First-principles data

- La₃AgAl₃Ge₂ (P31m): r2SCAN+D3(BJ)-ATM+SOC density of states within about 0.4 eV of the Fermi energy 0.429 states/eV per atom